First-principles data

pristine Ru(0001), reaction Ru(tmm)(CO)3 → Ru(tmm)(CO)3* (between the inhibitors; Ru(tmm)(CO)3 = tricarbonyl(trimethylenemethane)ruthenium) at a full inhibitor layer of 1,2,4-triazole (bound by triazole → C2H3N3*; 3.8 per nm²), less one molecule per cell,, supercell area 1.57 nm², p_gas = 10 Pa by transition-state theory on rev-vdW-DF2//r²SCAN+rVV10 (remark: not checked against measurements; from a constrained structure, not a true saddle; the inhibitors move aside, over an unknown barrier; the top may be a constrained point on the way into the layer; with estimated vibrations) → common logarithm of the forward reaction rate coefficient (per second, from the adsorbed state) at 250 °C 9.5
pristine W(110), reaction Hf(NMe2)4 → C8H23HfN4* + H* (by C-H scission; Hf(NMe2)4 = tetrakis(dimethylamido)hafnium) at a full inhibitor layer of CF3COOH (bound by CF3COOH → C2OF3* + O* + ½ H2; 3.4 per nm²), supercell area 1.48 nm², p_gas = 10 Pa by transition-state theory on rev-vdW-DF2//r²SCAN+rVV10 (remark: not checked against measurements; from a constrained structure, not a true saddle; the adsorbed precursor is ionized, so this holds only at about one per cell; with estimated vibrations) → common logarithm of the forward reaction rate coefficient (per second, from the adsorbed state) at 250 °C 12.6
hydroxylated monoclinic ZrO2(-111), with 4.5 bridging OH per nm², carrying the product of O-H* + MoO2Cl2 → O-MoO2Cl* + HCl, reaction MoO2Cl* + H2 → (MoO2Cl·H2)* (with its H-H bond parted), supercell area 1.33 nm², p_gas = 10 Pa by transition-state theory on rev-vdW-DF2//r²SCAN+rVV10 (remark: not checked against measurements; the precursor's own reaction is doubtful; with estimated vibrations) → common logarithm of the forward reaction rate coefficient (per second, from the adsorbed state) at 250 °C -6.4
OH-terminated amorphous SiO2 (4.1 OH nm⁻²), reaction O-H* + RuO4 → O-RuO3(OH)* at a full inhibitor layer of acetic acid (bound by AcOH + OH* → C2H3O2* + H2O; 3.4 per nm²), less one molecule per cell,, supercell area 1.45 nm², p_gas = 10 Pa by transition-state theory on rev-vdW-DF2//r²SCAN+rVV10 (remark: not checked against measurements; one patch of a glass that a learned potential made; the slab has a lower form; with estimated vibrations) → common logarithm of the forward reaction rate coefficient (per second, from the adsorbed state) at 250 °C 0.4
amorphous Si3N4 with 4.3×10¹⁴ cm⁻² NH2 and 4.3×10¹⁴ cm⁻² NH, reaction N-H* + Hf(MeCp)2Me2 → N-Hf(MeCp)Me2* + MeCpH (Hf(MeCp)2Me2 = dimethylbis(methylcyclopentadienyl)hafnium), supercell area 2.33 nm², p_gas = 10 Pa by transition-state theory on optB88-vdW//r²SCAN+rVV10 (remark: r2SCAN+rVV10 missed its lab check on sticking probabilities; its edge-sharing tetrahedra may be unusually reactive; one patch of a glass that a learned potential made; the slab has a lower form; with estimated vibrations) → common logarithm of the forward reaction rate coefficient (per second, from the adsorbed state) at 250 °C -5.7
p(2×2) asymmetric-dimer structure of clean Ge(100), reaction Ge2H6 → GeH3* + GeH3*, supercell area 1.28 nm², p_gas = 10 Pa by transition-state theory on HSE06-D3(BJ)//r²SCAN+rVV10 (remark: r2SCAN+rVV10 missed its lab check on sticking probabilities; a lower path may exist; with estimated vibrations) → common logarithm of the forward reaction rate coefficient (per second, from the adsorbed state) at 250 °C 4.4
pristine Cu(111), reaction Ru(EtCp)2 → Ru(EtCp)* + EtCp* (Ru(EtCp)2 = bis(ethylcyclopentadienyl)ruthenium) at a full inhibitor layer of CF3COOH (bound by CF3COOH → C2O2F3* + ½ H2; 6.1 per nm²), less one molecule per cell,, supercell area 1.48 nm², p_gas = 10 Pa by transition-state theory on optB88-vdW//r²SCAN+rVV10 (remark: not checked against measurements; a surface atom is drawn up, over an unknown barrier; from a constrained structure, not a true saddle; the adsorbed precursor is ionized, so this holds only at about one per cell; the inhibitors move aside, over an unknown barrier; with estimated vibrations) → common logarithm of the forward reaction rate coefficient (per second, from the adsorbed state) at 250 °C -23.8
Cu2O(100) surface bearing 5.6 bridging OH groups per nm², representing the native oxide of copper, reaction O-H* + Ru(chd)(CO)3 → O-Ru(CO)3(chd·H)* (Ru(chd)(CO)3 = tricarbonyl(1,3-cyclohexadiene)ruthenium), supercell area 1.43 nm², p_gas = 10 Pa by transition-state theory on HSE06-D3(BJ)//r²SCAN+rVV10 (remark: r2SCAN+rVV10 missed its lab check on sticking probabilities; a lower path may exist; with estimated vibrations) → common logarithm of the forward reaction rate coefficient (per second, from the adsorbed state) at 250 °C -4.7
Si0.5Ge0.5(100)-(2×1), with one H on each dimer atom, reaction Ru(tmm)(CO)3 → Ru(tmm)(CO)2* + CO (Ru(tmm)(CO)3 = tricarbonyl(trimethylenemethane)ruthenium), 1.22 nm² cell, gas at 10 Pa by transition-state theory on ωB97M-V//r²SCAN+rVV10 (remark: r2SCAN+rVV10 missed its lab check on sticking probabilities; one random arrangement of the alloy; with estimated vibrations) → common logarithm of the forward reaction rate coefficient (per second, from the adsorbed state) at 250 °C -5.2
Si(100)-(2×1), with one NH2 and one H on each dimer, and every NH2 on the same side of the row, reaction Si-H* + SiMe3(NMe2) → Si-SiMe3* + HNMe2 (SiMe3(NMe2) = (dimethylamino)trimethylsilane), 1.18 nm² cell, gas at 10 Pa by transition-state theory on rev-vdW-DF2//r²SCAN+rVV10 (remark: this method missed its lab check on sticking probabilities; a higher saddle may lie on the way; the saddle covers only part of the step; with estimated vibrations) → common logarithm of the forward reaction rate coefficient (per second, from the adsorbed state) at 250 °C -3.9
OH-terminated amorphous HfO2 (6.7 OH nm⁻²), reaction Hf(NMe2)4 → HfC8H24N4(H)* (in which the surface's O-H bond parts, with what it took from the surface in brackets; Hf(NMe2)4 = tetrakis(dimethylamido)hafnium) at a full inhibitor layer of butylphosphonic acid (bound by BuPO3H2 + OH* → PC4H10O3* + H2O; 3.3 per nm²), less one molecule per cell,, supercell area 1.19 nm², p_gas = 10 Pa by transition-state theory on rev-vdW-DF2//r²SCAN+rVV10 (remark: not checked against measurements; from a constrained structure, not a true saddle; one patch of a glass that a learned potential made; with estimated vibrations) → common logarithm of the forward reaction rate coefficient (per second, from the adsorbed state) at 250 °C 7.6
bare C54-TiSi2(001), reaction HfCl4 → HfCl3* + Cl* at a full inhibitor layer of aniline (bound by aniline → C6H6N* + H*; 4.5 per nm²), less one molecule per cell,, 1.57 nm² cell, gas at 10 Pa by transition-state theory on rev-vdW-DF2//r²SCAN+rVV10 (remark: not checked against measurements; from a constrained structure, not a true saddle; the inhibitors move aside, over an unknown barrier; the slab has a lower form; the top may be a constrained point on the way into the layer; with estimated vibrations) → common logarithm of the forward reaction rate coefficient (per second, from the adsorbed state) at 250 °C 6.8
pristine Mo(110), reaction Ru(EtCp)2 → Ru(EtCp)* + EtCp* (Ru(EtCp)2 = bis(ethylcyclopentadienyl)ruthenium) at a full inhibitor layer of butanethiol (bound by BuSH → C4H9S* + ½ H2; 5.9 per nm²), less one molecule per cell,, supercell area 1.54 nm², p_gas = 10 Pa by transition-state theory on rev-vdW-DF2//r²SCAN+rVV10 (remark: not checked against measurements; from a constrained structure, not a true saddle; the inhibitors move aside, over an unknown barrier; the top may be a constrained point on the way into the layer; with estimated vibrations) → common logarithm of the forward reaction rate coefficient (per second, from the adsorbed state) at 250 °C -17.8
OH-terminated amorphous Al2O3 (7.2 OH nm⁻²), reaction Ru(tmm)(CO)3 → Ru(tmm)(CO)2* + CO (Ru(tmm)(CO)3 = tricarbonyl(trimethylenemethane)ruthenium) at a full inhibitor layer of acetic acid (bound by AcOH + OH* → C2H3O2* + H2O; 5.4 per nm²), supercell area 1.11 nm², p_gas = 10 Pa by transition-state theory on rev-vdW-DF2//r²SCAN+rVV10 (remark: not checked against measurements; a higher saddle may lie on the way; a surface atom is drawn up, over an unknown barrier; an unconfirmed saddle; one patch of a glass that a learned potential made; the reference layer relaxed to a lower form; the slab has a lower form; with estimated vibrations) → common logarithm of the forward reaction rate coefficient (per second, from the adsorbed state) at 250 °C -15.9
amorphous MoO3 slab with a surface OH density of 4.1 per nm², modeling the native oxide on molybdenum, reaction MoOF4 → MoOF3* + F*, supercell area 1.46 nm², p_gas = 10 Pa by transition-state theory on optB88-vdW//r²SCAN+rVV10 (remark: r2SCAN+rVV10 missed its lab check on sticking probabilities; from a constrained structure, not a true saddle; one patch of a glass that a learned potential made; with estimated vibrations) → common logarithm of the forward reaction rate coefficient (per second, from the adsorbed state) at 250 °C 1.6
W native oxide, modeled as a-WO3 with 4.1 OH/nm², reaction O-[C5H13O2Si]* + Ru(EtCp)2 → O-Ru(EtCp)* + [C5H13O2Si]EtCp (Ru(EtCp)2 = bis(ethylcyclopentadienyl)ruthenium) at a full inhibitor layer of trimethoxy(propyl)silane (bound by Si(nPr)(OMe)3 + H* → SiC5H13O2* + CH4O; 2.0 per nm²), supercell area 1.46 nm², p_gas = 10 Pa by transition-state theory on rev-vdW-DF2//r²SCAN+rVV10 (remark: not checked against measurements; a structure isn't fully relaxed; from a constrained structure, not a true saddle; one patch of a glass that a learned potential made; with estimated vibrations) → common logarithm of the forward reaction rate coefficient (per second, from the adsorbed state) at 250 °C -43.7
wurtzite-type CoO(0001) surface with a bridging OH coverage of 5.7 nm⁻² (model of the native oxide of Co), reaction [C4H9S]* + Hf(NMe2)4 → NMe2* + [C4H9S]Hf(NMe2)3 (Hf(NMe2)4 = tetrakis(dimethylamido)hafnium) at a full inhibitor layer of butanethiol (bound by BuSH + OH* → C4H9S* + H2O; 5.7 per nm²), less one molecule per cell,, supercell area 1.40 nm², p_gas = 10 Pa by transition-state theory on HSE06-D3(BJ)//r²SCAN+rVV10 (remark: not checked against measurements; from a constrained structure, not a true saddle; with estimated vibrations) → common logarithm of the forward reaction rate coefficient (per second, from the adsorbed state) at 250 °C -40.3